DFT results

anti-ThCr2Si2-type La2BiO2, (102)-oriented surface
functional: r2SCAN+rVV10
vacuum work function: 3.15 eV

monoclinic Ag5InSn in C2/c, (31-1)-oriented surface
functional: r2SCAN
vacuum work function: 4.18 eV

hexagonal BaPt5 in P6/mmm, (30-31)-oriented surface
functional: r2SCAN
vacuum work function: 4.18 eV

orthorhombic Ta5W2Mo2B2 in Cmmm, (101)-oriented surface
functional: r2SCAN
vacuum work function: 4.57 eV

monoclinic In4Se3S2 in C2/m, (20-3)-oriented surface
functional: r2SCAN+rVV10
vacuum work function: 4.78 eV

rhombohedral BaPt2Au in R-3m, (01-18)-oriented surface
functional: PBEsol
vacuum work function: 2.93 eV

C11b NbSi2, (110)-oriented surface
functional: r2SCAN
vacuum work function: 3.89 eV
observed: NbSi2 (P6222): work function = 4.18 eV (298 K)

trigonal BaGe2 in P-3m1, (11-20)-oriented surface
functional: r2SCAN
vacuum work function: 3.12 eV

orthorhombic Nb3W in Pmma, (012)-oriented surface
functional: r2SCAN
vacuum work function: 3.80 eV

CsNdCuTe3 in Cmcm, (152) surface
functional: r2SCAN+rVV10
vacuum work function: 4.17 eV

hexagonal HfN in P63/mmc, (10-11)-oriented surface
functional: r2SCAN
vacuum work function: 3.15 eV
observed: HfN (Fm-3m): work function = 3.7 eV

tetragonal Mg2HfIr2Au in P4/mmm, (001)-oriented surface
functional: PBEsol
vacuum work function: 4.59 eV

trigonal Ca6CBi2 in P-3m1, (10-12)-oriented surface
functional: r2SCAN
vacuum work function: 2.94 eV

tetragonal ErPd5As in P4/mmm, (001)-oriented surface
functional: r2SCAN
vacuum work function: 5.16 eV

hexagonal TaAu2 in P6/mmm, (21-31)-oriented surface
functional: r2SCAN+rVV10
vacuum work function: 4.59 eV

Fe3Cu in Fm-3m, (211) surface
functional: r2SCAN
vacuum work function: 4.24 eV

tetragonal Sc2CoGa2Al10 in P4/mmm, (114)-oriented surface, spin polarisation off
functional: PBEsol
vacuum work function: 4.33 eV

CoNiBe2 in P4/mmm, (112) surface, no spin
functional: r2SCAN
vacuum work function: 4.61 eV

B19 MoIr in Pmma, (100) surface
functional: r2SCAN
vacuum work function: 4.81 eV

cubic ErHg2In in Fm-3m, (111)-oriented surface
functional: LDA
vacuum work function: 4.61 eV

Ta5SiSb2 in I4/mcm, (101) surface
functional: r2SCAN+rVV10
vacuum work function: 4.33 eV

hexagonal Li2MgGa4 in P63/mmc, (0001)-oriented surface
functional: r2SCAN
vacuum work function: 3.08 eV

hexagonal CaBeSi in P63/mmc, (10-13)-oriented surface
functional: r2SCAN
vacuum work function: 3.10 eV

monoclinic Zr5Mo in C2/m, (20-1)-oriented surface
functional: r2SCAN
vacuum work function: 3.35 eV